Simulation summary

When scission of surface-bound CCHCHCC into surface-bound CHCHC and C2 on Mo(321) is calculated with optB88-vdW//rev-vdW-DF2 (remark: not checked against measurements), the reaction energy E_rxn, non-interacting separate adsorbates is -0.28 eV.